hybrid DFT (HSE06) predicts that vanadium (V, which isn't a vacancy) on Ge's site in cristobalite-like GeSe2 (space group I-42d) (with the pure elements as reservoirs) (remark: a hybrid suits this metal reservoir poorly; not checked against measurements) has a formation energy with Fermi level in mid gap of -1.20 eV, a most stable charge with Fermi level in mid gap of -1 e, a formation energy with Fermi level at valence band top (charge +1) of -1.12 eV, a formation energy with Fermi level at valence band top (charge 0) of -1.04 eV, a formation energy with Fermi level at valence band top (charge -1) of 0.03 eV and a formation energy with Fermi level at valence band top (charge -3) of 4.78 eV.
rev-vdW-DF2 with HSE06 band edges gives a N_Si center in c-Si (using elemental reference phases for the atomic chemical potentials) (remark: not checked against measurements) a formation energy with Fermi level in mid gap of 1.32 eV and a most stable charge with Fermi level in mid gap of 0.00 e.
r²SCAN with HSE06 band edges gives Ga on Ca's site in CaF2 (space group Fm-3m) (with the pure elements as reservoirs) (remark: not checked against measurements) a formation energy with Fermi level in mid gap of 5.56 eV and a most stable charge with Fermi level in mid gap of 1 e.
r²SCAN with HSE06 band edges gives an Au_i center in rhombohedral ZnInGaO4 (space group R3m) (using elemental reference phases for the atomic chemical potentials) (remark: a lower state may be missing; not checked against measurements) a formation energy with Fermi level in mid gap of 3.03 eV and a most stable charge with Fermi level in mid gap of 1 e.
r²SCAN+rVV10 with HSE06 band edges predicts that a Si_Mo center in 2H-MoS2 (space group P63/mmc) (using elemental reference phases for the atomic chemical potentials) (remark: not checked against measurements) has a formation energy with Fermi level in mid gap of 3.95 eV and a most stable charge with Fermi level in mid gap of -1 e.
hybrid DFT (HSE06) gives a Pd_i center in 3C-SiC (space group F-43m) (using elemental reference phases for the atomic chemical potentials) (remark: a lower state may be missing; a hybrid suits this metal reservoir poorly; not checked against measurements) a formation energy with Fermi level in mid gap of 7.20 eV, a most stable charge with Fermi level in mid gap of 0.00 e, a formation energy with Fermi level at valence band top (charge +2) of 6.00 eV, a formation energy with Fermi level at valence band top (charge +1) of 6.31 eV and a formation energy with Fermi level at valence band top (charge 0) of 7.20 eV.
hybrid DFT (HSE06) predicts that Gd on Sn's site in rutile SnO2 (space group P42/mnm) (with the pure elements as reservoirs) (remark: a lower state may be missing; the guest's 4f shell is frozen; not checked against measurements) has a formation energy with Fermi level in mid gap of -2.32 eV, a most stable charge with Fermi level in mid gap of -1 e, a formation energy with Fermi level at valence band top (charge +1) of -1.66 eV, a formation energy with Fermi level at valence band top (charge 0) of -1.42 eV and a formation energy with Fermi level at valence band top (charge -1) of -0.89 eV.
hybrid DFT (HSE06) gives B at the Cu position in cuprous oxide (space group Pn-3m) (atoms exchanged with reservoirs of the pure elements) (remark: not checked against measurements) a formation energy with Fermi level in mid gap of 0.35 eV, a most stable charge with Fermi level in mid gap of 0.00 e, a formation energy with Fermi level at valence band top (charge +2) of -0.24 eV, a formation energy with Fermi level at valence band top (charge +1) of -0.15 eV and a formation energy with Fermi level at valence band top (charge 0) of 0.35 eV.
rev-vdW-DF2 with HSE06 band edges gives a Li_i center in α-quartz SiO2 (space group P3221) (using elemental reference phases for the atomic chemical potentials) (remark: a lower state may be missing; not checked against measurements) a formation energy with Fermi level in mid gap of -1.86 eV and a most stable charge with Fermi level in mid gap of 1 e.
rev-vdW-DF2 with HSE06 band edges predicts that a Ru_i center in zinc-blende BP (using elemental reference phases for the atomic chemical potentials) (remark: a lower state may be missing; not checked against measurements) has a formation energy with Fermi level in mid gap of 5.62 eV and a most stable charge with Fermi level in mid gap of 0.00 e.
r²SCAN+rVV10 with HSE06 band edges predicts that a Mg_i center in zinc-blende GaSb (using elemental reference phases for the atomic chemical potentials) (remark: an unsure finite-size correction; a lower state may be missing; not checked against measurements) has a formation energy with Fermi level in mid gap of 1.09 eV and a most stable charge with Fermi level in mid gap of 2 e.
rev-vdW-DF2 with HSE06 band edges predicts that a K_i center in sinoite (Si2ON2) (using elemental reference phases for the atomic chemical potentials) (remark: a lower state may be missing; not checked against measurements) has a formation energy with Fermi level in mid gap of 0.22 eV and a most stable charge with Fermi level in mid gap of 1 e.